Calculated properties

compound & symmetry & system & functional & remark & result \\
\hline
elementary step CH$_{3}$C(CH$_{2}$)NCCH$_{2}$* + * → CH$_{3}$C(CH)NCCH$_{2}$* + H* on CoSi$_{2}$(111) with Si termination & - & - & harmonic transition-state theory on optB88-vdW//rev-vdW-DF2 & the same calculation in rev-vdW-DF2 missed its lab check on barriers & log10 k$_{fwd}$ (s⁻¹) at 200 °C 7.4; log10 k$_{fwd}$ (s⁻¹) at 300 °C 8.3; log10 k$_{fwd}$ (s⁻¹) at 400 °C 9.0; log10 of the site-normalized backward rate constant in s⁻¹ at unit coverages, 300 °C 7.8; reactive sticking coefficient at 300 °C (log10) 0.0 \\
hydroxylated monoclinic HfO2(-111), with 2.3 terminal OH and 2.3 bridging OH per nm² & - & Br atom (in Br2Hf; bonded to Hf) of the adsorbed product of the step O-H* + O-HfBr3* → (O)2HfBr2* + HBr (earlier: HfBr4 binds at O-H and loses Br as HBr), coverage 0.76 per nm² & r²SCAN ΔSCF on r²SCAN+rVV10 geometries & not checked against measurements; the product may have lower forms & Br 3d5/2 XPS chemical shift referenced to the Br atom bonded to Hf in the free HfBr$_{4}$ molecule -2.30 eV; initial-state part of BE(Br 3d5/2) − BE(3d5/2 of Hf-bonded Br in HfBr$_{4}$ gas) -1.49 eV; screening term in ΔE$_{B}$(Br 3d5/2) relative to Hf-bound Br in HfBr$_{4}$(g) -0.81 eV \\
Ti$_{2}$N & P4$_{2}$/mnm, No. 136 & oxygen interstitial, energetically preferred site, O with 6 Ti and 2 N neighbors, H$_{2}$O as the O source, H$_{2}$ released & RPBE on rescaled r²SCAN geometries & not checked against measurements & solution energy without ZPE correction -1.11 eV; solution energy including r2SCAN zero-point energy -1.32 eV \\
transition state of the gas-phase reaction Hf(CH3O)(MeCp)2(CH3) + cyclo[OSiH2OSiH2] → Hf(OSiH2OSiH2CH3)(CH3O)(MeCp)2 & - & singlet path; second reactant: a molecular model of a siloxane ring of two Si; surface modeled: silica & ωB97X-D3(BJ) & - & interatomic distance R(Si-C) of the incipient bond 2.68 Å; Si–C Mayer bond order (forming bond) 0.23 \\
TaSi2 & P6422 & (10-11) surface, outer planes as cut: Ta/TaSi/Si/Si at depths of 0.0/0.6/1.1/1.7 Å & RPBE//rev-vdW-DF2 & not checked against measurements & surface energy γ (at mid-range chemical potentials) 2.7 J/m² \\
amorphous indium gallium zinc oxide (In:Ga:Zn = 4:2:3 in atomic ratio) with interstitial oxygen & - & ε$_{F}$ at the CBM, chemical potential from ½O$_{2}$, site with a peroxo group for q = 0, binding Ga (1.92 Å) and Zn (2.08 Å) through one O, and two Zn (1.94, 1.99 Å) through the other & HISS & a learned potential made the glass; not checked against measurements, and a related check on crystals missed; one site in one model & E$_{form}$, charge state 0 1.05 eV; E$_{form}$, charge state -2 -1.45 eV \\
clean Ru(0001) & - & surface Ru atom (bonded to 9 Ru, and to Al and C of the adsorbate; 0.1 Å above the adsorbate-free surface's top heavy atom; one of 2 alike) beside intact adsorbed AlMe2Cl, 0.99 nm⁻² coverage & r²SCAN ΔSCF on r²SCAN+rVV10 geometries & its lab check passed, but had no case like this; at best metastable, as a reacted form is lower & E$_{B}$(Ru 3d5/2) (E$_{F}$ = 0, calibrated to one experimental line) 279.70 eV; Ru 3d5/2 relative binding energy (substrate line set to zero) -0.30 eV; Ru 3d5/2 initial-state shift vs. the substrate line -0.28 eV; core-hole screening contribution to the Ru 3d5/2 BE shift relative to the substrate signal -0.02 eV \\
amorphous SiO2 with 4.1 OH per nm² & - & reaction O-[C3H9Si]* + Hf(NEtMe)4 → O-Hf(NEtMe)3* + [C3H9Si]NEtMe (Hf(NEtMe)4 = tetrakis(ethylmethylamido)hafnium) at a full inhibitor layer of (dimethylamino)trimethylsilane (bound by SiMe3(NMe2) + H* → SiC3H9* + C2H7N; 2.8 per nm²), 1.45 nm² cell & rev-vdW-DF2//r²SCAN+rVV10 & not checked against measurements; a higher saddle may lie on the way; from a constrained structure, not a true saddle; one patch of a glass that a learned potential made; the slab has a lower form & ΔE$_{TS}$ (vs. separated reactants) 2.11 eV; barrier height measured from the adsorbed state 2.73 eV \\
Si substituting for Mo at the coincidence interface of tetragonal MoSi2(110) with β-Si3N4(0001) & - & one antisite in an interface area of 0.53 nm², surface-cell ratio 3:1, relative rotation 29.9°, mismatch accommodated in Si$_{3}$N$_{4}$ (3.1%, 2.8%) & DFT-PBEsol & the same calculation in r2SCAN missed its lab check; an idealized interface, with no sites tried inside the Si3N4; the two sides sheared, so it depends on the coverage; the fracture surfaces are metastable; includes a transfer of charge that parted faces wouldn't have & Rice–Wang cohesion change ΔW$_{sep}$ per antisite atom on the Si$_{3}$N$_{4}$ fracture surface (negative means embrittling, positive means strengthening) 0.34 eV \\
4H-SiC(0001), with one OH on each top Si atom & - & ordered monolayer of the silanetriol C18H40O3Si (O-H* + R-Si(OH)3 → O-Si(OH)2R* + H2O, R = octadecyl), 4.88 molecules/nm², 2 per cell & BEEF-vdW on rev-vdW-DF2 geometries & this kind of calculation missed its lab check; on the hexagonally stacked one of this polytype's two terraces; such changes were mostly too negative; the silanes aren't cross-linked & ΔΦ (vacuum level shift, no band bending) 0.86 eV \\
low-density a-InGaZnO$_{4}$ (ρ = 5.24 g/cm³) & - & O atom (bonded to 1 In and 2 Ga at 1.79 to 2.21 Å), melt-quench model no. 2, without defects & HSE06 on r²SCAN geometries & such values missed their lab check; a learned potential made the glass; the sign means little, as η is near 1 & ¹⁷O NMR quadrupolar coupling parameter C_Q 4.53 MHz \\
clean Co(0001) & - & (ethylcyclopentadienyl)(pyrrolyl)ruthenium adsorbed, slab cell with a surface area of 0.84 nm² & r²SCAN+rVV10 & crowded by its periodic images; the adsorbed molecule has a nearly broken bond & shift in the slab cell's dipole moment caused by adsorption (positive end towards vacuum counted as positive) 0.83 e Å; work function change upon adsorption -1.78 eV; adsorption-energy ZPE correction -0.09 eV; adsorption entropy from harmonic vibrational frequencies at 250 °C and 1 bar -187 J/(mol K) \\
[Ru(H$_{2}$O)$_{6}$]³⁺ + C$_{2}$H$_{3}$N$_{4}$⁻ ⇌ [Ru(C$_{2}$H$_{4}$N$_{4}$)(OH)(H$_{2}$O)$_{4}$]²⁺ + H$_{2}$O in water & - & ligand, in any protonation state: 3-amino-1,2,4-triazole & PBE0-D3(BJ)/SMD//B3LYP-D4 with 12 explicit outer waters & the same calculation in ωB97M-V/SMD missed its lab check; the method's mean absolute error on like measurements is 2.2 log units & log10 of the complex formation constant at 25 °C 19.0 \\
amorphous 1:1:2 indium-gallium-zinc oxide & - & O atom (bonded to 1 In, 1 Ga and 2 Zn; 4.00 Å from the defect) at an O vacancy (charge +2; the missing O was bonded to 2 In and 2 Zn; nearest metals Zn at 2.1 Å, In at 2.1 Å, In at 2.5 Å, Zn at 2.7 Å and Zn at 3.3 Å) & HSE06 on r²SCAN geometries & such values missed their lab check; a learned potential made the glass & ¹⁷O NMR quadrupolar coupling parameter C_Q 3.41 MHz \\
the reaction WF6* + Si* → WF5* + SiF* on Si-terminated tetragonal WSi2(112) & - & - & rev-vdW-DF2 & this method missed its lab check; DFT didn't follow the whole path & activation energy relative to the separately adsorbed reactants 1.01 eV \\
precomplex for the vapor-phase conversion of WCl$_{5}$ and Si(OH)(NH$_{2}$)$_{3}$ into W(OSi(NH$_{2}$)$_{3}$)Cl$_{4}$ and HCl & - & doublet; second reactant: a molecular model of a silanol on nitride; surface modeled: silicon nitride & ωB97M-V//ωB97X-D3(BJ) & not checked against measurements; strong spin-orbit coupling is left out & enthalpy change from the free reactants at 298 K -129.8 kJ/mol \\
In-Zn-O in the amorphous phase (In:Zn at. ratio 1:1) & - & O atom (bonded to 3 In and 1 Zn; 2.89 Å from the defect) at an O vacancy holding two H (charge 0; as two H on metals; the missing O was bonded to 4 In; nearest metals In at 2.1 Å, In at 2.1 Å, In at 2.3 Å, In at 2.5 Å and In at 3.5 Å) & HSE06 on r²SCAN geometries & such values missed their lab check; a learned potential made the glass; includes a lasting rearrangement of the glass & ¹⁷O NMR quadrupolar coupling parameter C_Q 1.40 MHz \\
amorphous Si$_{2}$N$_{2}$O surface terminated with 1.7 NH$_{2}$, 3.4 OH and 3.4 NH groups per nm² & - & BCl3 adsorbed, slab cell with a surface area of 1.18 nm² & transition-state theory on optB88-vdW//r²SCAN+rVV10 & not checked against measurements; includes a surface proton's move; one patch of a glass that a learned potential made; the slab has a lower form & Arrhenius activation energy for molecular desorption (250 °C) 1.46 eV; decadic logarithm of the molecular desorption rate constant in s⁻¹ at 150 °C 0.5; decadic logarithm of the molecular desorption rate constant in s⁻¹ at 250 °C 3.8; decadic logarithm of the molecular desorption rate constant in s⁻¹ at 350 °C 6.1; decadic logarithm of the molecular desorption rate constant in s⁻¹ at 450 °C 7.7 \\
one adsorbed Au atom on an Ti(0001) substrate & - & before reaction with the surface & RPBE & the same calculation in r2SCAN+rVV10 missed its lab check; the slab's magnetism may be an artefact & atomic binding energy to the surface, referenced to the atom in vacuum (positive if bound) 3.64 eV \\
one Pt dopant at a first-layer Mo lattice site of the Mo(100) slab & - & - & r²SCAN+rVV10 on rescaled rev-vdW-DF2 geometries & the same calculation in rev-vdW-DF2 missed its lab check on pure metals & E$_{sub}$ (Pt replacing Mo, solid Pt and Mo as references) -1.59 eV; segregation energy ΔE$_{seg}$ referenced to a like site 4.6 Å beneath the surface (negative values favour this site) -1.76 eV \\
aqueous-phase Si–O bond scission by H$_{3}$PO$_{4}$ in the Si model cluster SiH$_{2}$(SiH$_{3}$)-OH & - & associative pathway, 3 additional explicit waters, etchant concentration 1 mol/L & ωB97M-V/SMD//B3LYP-D4 & this method missed its lab check; no saddle was found, so a constrained structure stands in for it & ΔG$_{TS2}$ relative to the free reactants (Si-O breaking, T = 25 °C) 31.7 kJ/mol \\
TaN & P-62m & H trapped at a vacancy of N & RPBE on rescaled r²SCAN geometries & not checked against measurements & log₁₀(N$_{vac}$/N$_{host}$) for a trapped H fraction of 0.5 at T = 100 °C -11.3; log₁₀(N$_{vac}$/N$_{host}$) for a trapped H fraction of 0.5 at T = 400 °C -6.7; log₁₀(N$_{vac}$/N$_{host}$) for a trapped H fraction of 0.5 at T = 800 °C -4.5 \\
HfO$_{2}$/SiO$_{2}$ on a (001)-oriented silicon substrate & - & Si atom (bonded to 1 H at 1.46 Å and 3 O at 1.61 to 1.62 Å; bonded to the added H; 2.9 Å into the amorphous SiO2 from the SiO2/HfO2 interface nearest the channel's upper face) at interstitial H (charge -1; 2.2 Å into the amorphous SiO2 from the Si/SiO2 interface at the channel's upper face) in a stack & r²SCAN ΔSCF on HSE06 geometries & atoms' shifts narrowly missed their lab check; one small model of the interface; includes a wider rearrangement of the stack; the frozen core made Si's shifts 12% too large in test molecules & Si 2p BE shift vs. the same atom without the defect -0.38 eV \\
bare W(110) & - & reaction Hf(OiPr)4 → Hf(OiPr)3* + OiPr* (Hf(OiPr)4 = tetraisopropoxohafnium) at a full inhibitor layer of butanethiol (bound by BuSH → C4H9* + S* + ½ H2; 2.7 per nm²), less one molecule per cell,, 1.48 nm² cell & r²SCAN+rVV10 & not checked against measurements; the inhibitors move aside, over an unknown barrier & adsorbed-product state energy with respect to the isolated reactants -1.42 eV \\